Calculated properties

DFT (r2SCAN) gives chromium at an interstitial site (Cr_{i}) in cuprite (dicopper oxide) a Q_Bader(Cr), q = 0 of 1.01 e.

DFT (r2SCAN) predicts that chromium on the hafnium site (Cr_{Hf}) in t-hafnium dioxide (remark: this charge state isn't settled) has a Q_Bader(Cr), q = +2 of 2.26 e, a Q_Bader(Cr), q = +1 of 2.17 e, a Q_Bader(Cr), q = 0 of 2.06 e, a Q_Bader(Cr), q = -1 of 1.88 e, a Q_Bader(Cr), q = -2 of 1.50 e and a Q_Bader(Cr), q = -4 of 1.12 e.

DFT (r2SCAN) predicts that chromium at an interstitial site (Cr_{i}) in macedonite (lead titanium oxide) (remark: this charge state isn't settled) has a Q_Bader(Cr), q = 0 of 1.19 e.

DFT (r2SCAN) gives chromium at an interstitial site (Cr_{i}) in ordered Ge0.25Si0.75 in P-4m2 (alloy with an ordered atomic arrangement) (remark: may be far off, from a poor partition) a Q_Bader(Cr), q = +1 of 0.77 e and a Q_Bader(Cr), q = 0 of 0.71 e.

r²SCAN+rVV10 predicts that interstitial Cr in As2Se3 in C2/m has a Q_Bader(Cr), q = +3 of 1.23 e, a Q_Bader(Cr), q = +2 of 1.13 e and a Q_Bader(Cr), q = -1 of 1.15 e.

r²SCAN+rVV10 predicts that chromium at an interstitial site (Cr_{i}) in 2H-tungsten(IV) selenide has a Q_Bader(Cr), q = +2 of 1.16 e and a Q_Bader(Cr), q = +1 of 0.97 e.

DFT (r2SCAN) gives interstitial Cr in monoclinic ZrO2 in P21/c (remark: this charge state isn't settled) a Q_Bader(Cr), q = -1 of 0.89 e.